Computed values

compound, symmetry, theory, energy of mixing from Rb4SeTe and K4SeTe in the R-3m structure [meV/atom]
K2Rb2SeTe, R3m, mBEEF, 9.086